First-principles data

alpha-quartz SiO$_{2}$ by PBEsol => energy difference ΔE with respect to the P3221 phase 0.00 meV atom⁻¹